1. LaAuSi (I41md): r2SCAN E_f -0.9 eV atom⁻¹
2. RuPd2 (P-3m1): LDA ρ 12.57 g/cm^3, total DOS at the Fermi energy 1.78 per eV per atom